Calculations on tetragonal TiMnCo2 (space group P4/mmm) with PET-OMat-S (machine-learned potential) (remark: doubtful: the cell and its end members may not have kept one structure) yield a mixing energy relative to TiCo and MnCo in the Pm-3m structure of -72.29 meV per atom.